First-principles data

r2SCAN predicts that a Ga atom (bonded to 4 O; 3.17 Å from the defect) at an O vacancy (charge 0; the missing O was bonded to 3 Ga; nearest metals Ga at 1.5 Å, Ga at 1.6 Å, Ga at 2.1 Å, Ga at 3.2 Å and Ga at 3.4 Å) in amorphous Ga2O3 (remark: such values missed their lab check; a learned potential made the glass) has a ⁷¹Ga C_Q of 26.5 MHz and an electric field gradient asymmetry parameter of 0.15. LAK on r2SCAN geometries predicts that a Ga atom (with a share of the trapped electrons; neighbours O at 1.89, 1.89 and 1.96 Å; nearest metal Ga at 2.66 Å; 1.53 Å from the defect) at an O vacancy (charge 0; the missing O was bonded to 3 Ga; nearest metals Ga at 1.5 Å, Ga at 1.6 Å, Ga at 2.4 Å, In at 3.4 Å and Ga at 3.4 Å) in In-Ga-O in the amorphous phase (In:Ga at. ratio 1:1) (remark: such values missed their lab check; a learned potential made the glass; the sign means little, as η is near 1) has a ⁷¹Ga C_Q of -16.1 MHz and an electric field gradient asymmetry parameter of 0.92. r2SCAN predicts that a Ga atom (bonded to 4 O; 2.89 Å from the defect) at an O vacancy (charge +2; the missing O was bonded to 3 Ga; nearest metals Ga at 2.0 Å, Ga at 2.1 Å, Ga at 2.7 Å, Ga at 2.9 Å and Ga at 3.3 Å) in Ga-Zn-O in the amorphous phase (Ga:Zn at. ratio 5:1) (remark: such values missed their lab check; a learned potential made the glass; includes a lasting rearrangement of the glass) has a ⁷¹Ga C_Q of 14.4 MHz and an electric field gradient asymmetry parameter of 0.41. r2SCAN gives a Ga atom (neighbours O at 1.83, 1.84, 1.85 and 1.88 Å; nearest metal Zn at 3.09 Å; 2.07 Å from the defect) at an O vacancy (charge +2; the missing O was bonded to 3 Ga; nearest metals Ga at 2.1 Å, Ga at 2.1 Å, Ga at 2.6 Å, Ga at 2.8 Å and Zn at 2.9 Å) in amorphous Ga-Zn oxide (Ga:Zn = 2:1) (remark: such values missed their lab check; a learned potential made the glass) a ⁷¹Ga C_Q of 16.5 MHz and an electric field gradient asymmetry parameter of 0.53. r2SCAN predicts that a Ga atom (bonded to 5 O; 3.29 Å from the defect) at an O vacancy (charge +2; the missing O was bonded to 4 Zn; nearest metals Zn at 1.8 Å, Zn at 2.1 Å, Zn at 2.4 Å, Zn at 2.5 Å and Ga at 3.0 Å) in Ga-Zn-O in the amorphous phase (Ga:Zn at. ratio 1:1) (remark: such values missed their lab check; a learned potential made the glass) has a ⁷¹Ga C_Q of 6.3 MHz and an electric field gradient asymmetry parameter of 0.83. LAK on r2SCAN geometries predicts that a Ga atom (bonded to 4 O; 4.00 Å from the defect) at an O vacancy holding one H (charge +1; as H on metal; the missing O was bonded to 1 In, 1 Ga and 2 Zn; nearest metals Zn at 1.9 Å, Zn at 1.9 Å, In at 2.2 Å, Ga at 2.5 Å and Ga at 3.6 Å) in amorphous In-Ga-Zn-O (In:Ga:Zn = 1:4:1) (remark: such values missed their lab check; a learned potential made the glass) has a ⁷¹Ga C_Q of 7.8 MHz. HSE06 on r2SCAN geometries predicts that a Ga atom (bonded to 4 O; 2.50 Å from the defect) at interstitial H (charge -1; as H on metal; nearest metals Ga at 1.6 Å, Ga at 2.3 Å, Ga at 2.5 Å, Ga at 2.7 Å and Ga at 3.0 Å) in amorphous In-Ga-Zn-O (In:Ga:Zn = 2:3:1) (remark: such values missed their lab check; a learned potential made the glass; usually not the lowest form at this charge) has a ⁷¹Ga C_Q of 20.4 MHz. r2SCAN gives a Ga atom (bonded to 4 O; 3.97 Å from the defect) at an O vacancy holding one H (charge +1; as H on metal; the missing O was bonded to 1 In and 2 Ga; nearest metals Ga at 1.7 Å, In at 2.2 Å, Ga at 2.4 Å, In at 3.2 Å and Ga at 3.6 Å) in In-Ga-O in the amorphous phase (In:Ga at. ratio 1:2) (remark: such values missed their lab check; a learned potential made the glass) a ⁷¹Ga C_Q of -18.4 MHz and an electric field gradient asymmetry parameter of 0.70. LAK on r2SCAN geometries gives a Ga atom (bonded to 4 O at 1.81 to 1.88 Å) (the lower in coupling of 2 such) in amorphous In-Ga oxide (In:Ga = 1:5) (defect-free, quenched sample 6) (remark: such values missed their lab check; a learned potential made the glass; the sign means little, as η is near 1) a ⁷¹Ga C_Q of -12.1 MHz. r2SCAN gives a Ga atom (neighbours O at 1.80, 1.80, 1.86 and 1.88 Å; nearest metal In at 2.91 Å; 2.94 Å from the defect) at an O vacancy (charge +2; the missing O was bonded to 1 In and 2 Ga; nearest metals Ga at 2.6 Å, In at 2.7 Å, In at 2.9 Å, Ga at 2.9 Å and Ga at 3.5 Å) in In-Ga-O in the amorphous phase (In:Ga at. ratio 2:1) (remark: such values missed their lab check; a learned potential made the glass; includes a lasting rearrangement of the glass) a ⁷¹Ga C_Q of 16.3 MHz and an electric field gradient asymmetry parameter of 0.42. LAK on r2SCAN geometries predicts that a Ga atom (bonded to 4 O; 3.06 Å from the defect) at interstitial H (charge -1; as H on metal; nearest metals Zn at 1.6 Å, In at 1.9 Å, In at 2.8 Å, Ga at 3.1 Å and In at 3.4 Å) in amorphous In-Ga-Zn oxide (In:Ga:Zn = 3:2:1) (remark: such values missed their lab check; a learned potential made the glass; usually not the lowest form at this charge; includes a lasting rearrangement of the glass) has a ⁷¹Ga C_Q of -13.0 MHz.